First-principles data

* ordered MgScAl0.5Ga0.5O4 (Pm): DFT (LDA) minimum distance from Ga to its nearest neighbors 1.896 Å, maximum distance from Ga to its first-shell neighbors 1.926 Å
* ordered In0.5Ga0.5N (Cm): DFT-PBEsol minimum distance from Ga to its nearest neighbors 1.912 Å, maximum distance from Ga to its first-shell neighbors 2.000 Å
* ordered In0.25Ga0.75Se (Cm): r2SCAN+D3(BJ) minimum distance from Ga to its nearest neighbors 2.441 Å, maximum distance from Ga to its first-shell neighbors 2.578 Å
* GaNbSe4 (P2/m): PBE+D3(BJ) minimum distance from Ga to its nearest neighbors 2.532 Å, maximum distance from Ga to its first-shell neighbors 2.754 Å
* Ga1 In2 P3 (Cm): DFT (LDA) minimum distance from Ga to its nearest neighbors 2.346 Å, maximum distance from Ga to its first-shell neighbors 2.387 Å
* Ga3 N8 V3 (Pm): DFT-PBEsol minimum distance from Ga to its nearest neighbors 1.890 Å, maximum distance from Ga to its first-shell neighbors 1.990 Å
* Al1 Ga4 In1 P6 (Cm): DFT-PBEsol minimum distance from Ga to its nearest neighbors 2.327 Å, maximum distance from Ga to its first-shell neighbors 2.379 Å
* Al2 Ga1 In1 N6 Sc2 (C2): DFT-PBEsol minimum distance from Ga to its nearest neighbors 2.076 Å, maximum distance from Ga to its first-shell neighbors 2.314 Å
* Ga5 In1 N6 (Cm): DFT-PBEsol minimum distance from Ga to its nearest neighbors 1.917 Å, maximum distance from Ga to its first-shell neighbors 1.992 Å
* Al3 Ga1 In2 P6 (Cm): DFT-PBEsol minimum distance from Ga to its nearest neighbors 2.335 Å, maximum distance from Ga to its first-shell neighbors 2.405 Å